| Compound | Symmetry | System | Method | Remark | Result |
|---|---|---|---|---|---|
| tetragonal CoMn3 | No. 123 | rhodium at the cobalt position, 1 in 8 | r²SCAN | doubtful | DOS near EF (about ±0.4 eV) 0.449 states/eV per atom; spin polarization near EF 12.05 %; net spin magnetization integrated over the cell 39.95 μB; highest spin moment of any atom 3.654 μB |
| monoclinic Ir2Ca3Ge4 | No. 12 | - | r²SCAN | - | DOS near EF (about ±0.4 eV) 0.392 states/eV per atom |